Calculations on S substituting for I in SrAcO2I [I4mm] (1 in 5) with PBEsol+SOC yield a total spin moment per cell of 0.980 μ_B, a largest atomic spin magnetic moment of 0.396 μ_B and a largest magnitude of the atomic orbital moment μL of 0.010 μ_B.
Calculations on a neutral N vacancy in TiMoCN [P63mc] (32-atom cell) with GGA-PBEsol yield a DOS within ~0.4 eV of EF of 0.624 states/eV per atom, a degree of spin polarisation around EF of 5.60 %, a total spin moment per cell of 5.016 μ_B and a largest atomic spin magnetic moment of 0.366 μ_B.
With HISS, we obtain for a slab model of the (100) surface of ScCoC2 (about 12 Å thick) a calculated electronic band gap of 0.00 eV.
With HSE06 hybrid DFT, we obtain for Cd7S4Se3 [R3] a calculated widest gap in the density of states around EF of 0.715 eV and a calculated energy gap between occupied and unoccupied states of 0.715 eV.
Calculations on a (100)-oriented surface of ordered AlP0.25As0.5Sb0.25 [I-42m] (5.7 Å film) with HSE06 hybrid DFT yield a calculated lowest direct band-gap energy E_dir of 1.015 eV.
With SevenNet-0 (machine-learned potential), we obtain for MgLa2Cu2 [P4/mbm] a ΔEf of -0.20 eV per atom.
With r2SCAN meta-GGA, we obtain for Sn_Ca in CaO (1 in 16) a substitution energy of 5.03 eV.
With HSE06 hybrid DFT, we obtain for a (11-20)-oriented surface of VHf2TaC4 [R-3m] (6.3 Å film) a work function Φ of 3.49 eV.
With HSE06 hybrid DFT, we obtain for ordered Sn0.5Si0.1Ge0.4 [Cm] (remark: doubtful: it includes the strain energy of another functional's geometry) a mixing enthalpy with respect to Cm SnGe and Cm SnSi of 3.536 meV per atom.
With GGA-PBEsol, we obtain for Rb2Na2Cd2TeSe3 [Pm] a mean atomic volume of 30.8 Å^3/atom.
With r2SCAN meta-GGA, we obtain for the (110) surface of VMnRuZn [F-43m] (4.2 Å film) (remark: doubtful) a magnetic moment of 0.57 Bohr magnetons per atom.
Calculations on the (11-20) surface of Al2PAs [P-6m2] (5.5 Å film) with MVS yield an electron affinity of 5.78 eV.
With r2SCAN meta-GGA, we obtain for Ag4Hg2Sn2S5ClSe2 [P1] (close pair) a shortest Cl–Cl distance of 5.372 Å.
Calculations on a (101) film of LaYAu4 (about 10 Å thick, with Ag for the outermost Au) with TASK yield a DOS within ~0.2 eV of EF of 0.484 states/eV per atom.
With HSE06 hybrid DFT, we obtain for a (11-20)-oriented surface of Hf2ZrSiC4 [P3m1] (5.2 Å film) an electron affinity of 2.78 eV.
With PET-OMAD-S (machine-learned potential), we obtain for ZrSc2Pt3Zn3 [Amm2] a mean atomic volume of 16.9 Å^3/atom.
With PBEsol+D3, we obtain for a (010) film of AuAg4Sn (about 9 Å thick (on the ordered crystal's own axes), with Sb for the outermost Sn) (remark: doubtful) a DOS within ~0.2 eV of EF of 0.380 states/eV per atom.
Calculations on BaFe2C2 [I4/mmm] with GGA-PBEsol yield a DOS within ~0.4 eV of EF of 0.726 states/eV per atom.
With HISS, we obtain for Ta2Sn4Pt2PSe15 [Pm] (middle pair) (remark: doubtful: it includes the strain energy of another functional's geometry) a pairwise interaction energy ΔE_int (positive = repulsive) of -0.332 eV.
With HSE06 hybrid DFT, we obtain for ordered FrBr0.2Cl0.2I0.6 [Cm] a ΔEf of -1.77 eV per atom.
With rVV10, we obtain for neutral Te_V in VPt2S4Te2 [P-1] (36-atom cell, from the pure elements) a defect formation enthalpy ΔHf of 2.16 eV.
Calculations on Ti3Se [Cmcm] with r2SCAN+D3(BJ)-ATM yield a mean atomic volume of 16.1 Å^3/atom.
Calculations on Cd substituting for Hg in RhHg2 [P4/mmm] (1 in 16) with WC yield a DOS within ~0.4 eV of EF of 0.403 states/eV per atom.
Calculations on S_P (site 1 of 4) in ordered AlP0.625Sb0.375 [Amm2] (1 in 20) with DFT-LDA yield a calculated widest gap in the density of states around EF of 0.541 eV and a calculated energy gap between occupied and unoccupied states of 0.000 eV.
With TM, we obtain for a 2D sheet of HRhS2 [Pmn21] (3 layers) a directionally averaged hole effective mass (harmonic mean) of 1.141 mₑ.
With r2SCAN meta-GGA, we obtain for a (010)-oriented surface of Sr2Bi2O2Te3 [C2/m] (4.2 Å film) an electron affinity of 3.12 eV.
With GW (G0W0@r2SCAN), we obtain for a (100)-oriented surface of beta-PbO2 [P42/mnm] (10.0 Å film) a calculated electronic band gap of 1.37 eV. In experiments on bulk PbO2 (β, P42/mnm), the optical gap is 1.7 eV.
Calculations on Ta2O5 [C2/m] with r2SCAN meta-GGA (remark: doubtful: it relaxed to a cell whose proportions differ from the given one's by over 8%) yield a directionally averaged hole effective mass (harmonic mean) of 1.270 mₑ, a G_VRH of 26.12 GPa, a Young's modulus (Voigt–Reuss–Hill average) of 69.56 GPa, a Poisson's ratio (Voigt–Reuss–Hill average) of 0.331, a polycrystalline longitudinal sound velocity of 4.156 km/s and an aggregate shear-wave velocity VS of 2.087 km/s. In experiments on Ta2O5 (phase not stated), the shear modulus is 58 GPa (effective C44 of textured sputtered film, surface acoustic waves), the Young's modulus is 133 GPa (film, dual ion beam sputtered), the Poisson's ratio is 0.23 (deposited film), the longitudinal speed of sound is 4.8 km/s (textured sputtered film, surface acoustic waves) and the transverse speed of sound is 2.6 km/s (textured sputtered film, surface acoustic waves).
With MS0, we obtain for Rb_Sr in SrH4N2 [Fddd] (1 in 4) a largest atomic spin magnetic moment of 0.136 μ_B.
With GGA-PBEsol, we obtain for the (110) surface of Sc2SbTe [P4/mmm] (11.6 Å film) a DOS within ~0.2 eV of EF of 0.543 states/eV per atom.
With vdW-DF2, we obtain for a (110)-oriented surface of TiMn2Sb [Fm-3m] (4.2 Å film) (remark: doubtful) a work function Φ of 3.80 eV.
Calculations on Sn substituting for Ge (4-fold site) in MnCo4Ge6 [I-42m] (1 in 18) with r2SCAN meta-GGA yield a substitution energy of 0.67 eV.